Calculated properties

Hf₃Si₃N₈ in #5 by GW (G₀W₀@r²SCAN) → calculated band-gap energy 2.91 eV
Ni8AuPdSn2 in P3m1 by MACE-MPA-0 (machine-learned potential) → heat of formation -0.04 eV/atom